Simulation summary

Crystal; Space group; Case; Method; Remark; Result; observed
SnS2; -; two-dimensional (2D) nanosheet; PET-OMat-S+D3(BJ) (machine-learned potential); without LO-TO splitting; top zone-centre optical mode 358 1/cm; -
In3GaP2As2; Cm; +1% uniaxial strain along [010]; DFT-PBEsol; -; average volume per atom 25.5 Å³/atom; -
Y3Sc4N7; R-3m; R-3m order with 14% unlike pairs; TPSS; -; computed band-gap energy 0.00 eV; -
Ruddlesden-Popper Sr2MoO4; -; +2.4% uniaxial strain along [110], other dimensions held; DFT-PBEsol; -; "N(E) within ~0.2 eV of E_F 0.401 states/eV per atom; elastic strain energy 5.713 meV atom⁻¹; longitudinal stress in uniaxial tension (+) or compression (−) 5.593 GPa"; -
Ca2TiNbO6; P4/mmm; -; DFT-PBE; -; "unit-cell edge length a 3.958 Å; c-axis length 7.922 Å; theoretical density 4.240 g/cc; nearest-neighbor distance averaged over all atoms 2.110 Å"; -
ordered AlP0.25As0.75; Pmm2; -; DFT-PBEsol; -; bulk modulus B_0 76 GPa; -
Ba2ZrTiO6; P4/mmm; -0.8% uniaxial strain along [110]; DFT (r2SCAN); -; "unit-cell edge length a 4.108 Å; c-axis length 8.185 Å; theoretical density 6.129 g/cc; nearest-neighbor distance averaged over all atoms 2.179 Å; shortest O–neighbor distance in the first coordination shell 1.949 Å; largest O–ligand distance in the first coordination shell 2.144 Å"; -
NbRh6Ge6; P6/mmm; -; RPBE; doubtful: it includes the strain energy of another functional's geometry; heat of formation -0.33 eV/atom; -
Cd3ZnSe2Te2; P3m1; -4.5% uniaxial strain along [0001]; DFT-PBE; -; computed band-gap energy 0.27 eV; -
LiAgF3; R3c; -; DFT (r2SCAN); -; computed band-gap energy 0.00 eV; -
zinc-blende Si0.5Sn0.5; -; -; DFT (r2SCAN); -; "second-order elastic constant C44 52.38 GPa; ν_VRH 0.228; empirically predicted hardness H_V 6.386 GPa; speed of sound (longitudinal, polycrystalline) 5.176 km s⁻¹; shear sound speed (polycrystalline) 3.071 km s⁻¹; θ_D from elastic constants 336.8 K"; -
Mg2ZnO3; I4/mmm; -0.75% biaxial strain in the (001) plane; DFT-PBEsol; -; low-frequency dielectric constant 13.3; -
Sn2PbSi; P3m1; on the lattice of Sn2GeSi; DFT-PBE; -; "nearest-neighbor distance averaged over all atoms 2.592 Å; ⟨d_NN⟩ (Pb site, 4-fold coordination) 2.756 Å"; -
Si3P4; P6_3/m; at 1 GPa; optB88-vdW; -; average volume per atom 22.1 Å³/atom; -
Te; Pm-3m; -; r²SCAN+D3(BJ); -; bulk modulus B_0 57 GPa; Te (P3121): bulk modulus 24 GPa
VWO5; I4mm; -; DFT-PBE; -; "unit-cell edge length a 5.129 Å; c-axis length 8.998 Å; theoretical density 4.416 g/cc; nearest-neighbor distance averaged over all atoms 1.831 Å; shortest V–neighbor distance in the first coordination shell 1.807 Å; largest V–ligand distance in the first coordination shell 1.844 Å"; -